Computed values

With r2SCAN, we obtain for C on Si's site next to interstitial N in diamond cubic Si (space group Fd-3m) (charge 0, C1 symmetry, atom: the defect's N, with 3 Si as neighbours) a largest eigenvalue of the on-site force-constant matrix (all other atoms held fixed) of 29.7 eV/Å², an intermediate principal value of the onsite force-constant tensor Φii (all other atoms clamped) of 23.5 eV/Å² and an on-site force constant along the softest direction (all other atoms fixed) of 4.42 eV/Å².
With r2SCAN, we obtain for interstitial O next to interstitial O in β-Si3N4 (space group P63/m) (charge -1, C1 symmetry, atom: the defect's O with the shorter distance to its nearest Si, with 2 Si as neighbours) a largest eigenvalue of the on-site force-constant matrix (all other atoms held fixed) of 40.8 eV/Å², an intermediate principal value of the onsite force-constant tensor Φii (all other atoms clamped) of 15.3 eV/Å² and an on-site force constant along the softest direction (all other atoms fixed) of 11.6 eV/Å².